Simulation summary

crystal & symmetry & case & functional & remark & result & lab value \\
\hline
Zn$_6$Sn & R$\bar{3}$m & - & DFT (r2SCAN) & - & density 7.125 g/cm³; mean distance to the nearest neighbour 2.608 Å; lattice constant a 4.198 Å; lattice constant c 23.40 Å; mean distance from the Zn site to its 14 nearest neighbours 3.025 Å & - \\
orthorhombic zinc germanium nitride & - & uniaxial strain ε = +1.5% along [100] & DFT-PBEsol & - & electron effective mass 0.17 electron masses & - \\
ZrNbGe & P4/nmm & - & DFT (LDA) & - & calculated band gap 0.00 eV & - \\
Mg$_3$La$_4$Ge & P4/mmm & (110) in-plane biaxial strain of +1.5% & DFT (LDA) & - & density of states within about 0.2 eV of the Fermi level 1.038 states/eV per atom & - \\
sulfur & C2/m & - & r2SCAN+D3(BJ) & - & density 2.507 g/cm³; lattice constant a 4.690 Å; lattice constant b 4.690 Å; β of the conventional cell 91.12 ° & S (Fddd): density 2.05 g/cm³ (293 K) \\
BiAlB$_2$O$_6$ & C2 & +1.12% [100]/[010] shear strain & PBE0@PBE & - & calculated band gap 6.35 eV & - \\
Ti$_2$WCo$_3$AlGe$_2$ & Pm & - & DFT-PBEsol & - & magnetic moment 0.05 μB per atom & - \\
HfTiS2Se2 & P-3m1 & -0.5% biaxial strain in the (0001) plane & r2SCAN+rVV10 & - & density of states within about 0.2 eV of the Fermi level 0.210 states/eV per atom & - \\
CoAgNi6 & P2/m & - & HSE12s & - & magnetic moment 1.00 μB per atom & - \\
PbZnSnS$_3$ & P3m1 & - & hybrid DFT (HSE06) & doubtful: it includes the strain energy of another functional's geometry & formation energy -0.44 eV per atom & - \\
SrNi$_2$Ga$_2$ & Fddd & - & optB88-vdW & doubtful: it includes the strain energy of another functional's geometry & energy relative to the I4/mmm structure -15.66 meV/atom & - \\
Li2AgCl & Cmcm & - & DFT (LDA) & - & formation energy -0.99 eV per atom & - \\
HfCo5 & F-43m & - & mBEEF & - & formation energy -0.23 eV per atom & - \\
CrPSe$_4$ & C2/m & - & hybrid DFT (HSE06) & - & magnetic moment 0.45 μB per atom & - \\
FeTi$_2$Si$_2$ & C2/m & - & DFT (r2SCAN) & - & density of states within about 0.2 eV of the Fermi level 0.502 states/eV per atom & - \\
Rb4TeSSe4 & Cm & +0.8% biaxial strain in the (100) plane & hybrid DFT (HSE06) & - & volume 36.2 Å³ per atom & - \\